Calculated properties

Crystal & Symmetry & Case & Functional & Bulk elastic modulus [GPa] \\
\hline
MnPdNi6 & P4/mmm & - & PET-OMat-S (machine-learned potential) & 178 \\
LiAg2Ge & Fm-3m, #225 & - & PET-OMat-S (machine-learned potential) & 65 \\
TaCo3 & Pm-3m, #221 & cell parameters taken from TaRu3 & MACE-MPA-0 (machine-learned potential) & 66 \\
MgHg2SeTe2 & P3m1, #156 & cell parameters taken from MgCd2SeTe2 & PET-MAD-S 1.6 (machine-learned potential) & 42 \\
NaSrIn3P4 & P-43m, #215 & - & MACE-MPA-0+D3(BJ) (machine-learned potential) & 53 \\
ordered Ge0.75Sn0.25 & P-4m2, #115 & - & GFN1-xTB (tight binding) & 67 \\
ordered Hf0.75Zr0.25N & Pm-3m, #221 & - & r2SCAN & 285 \\
LiFeAsO4 & I-4, #82 & - & PET-OMat-S (machine-learned potential) & 52 \\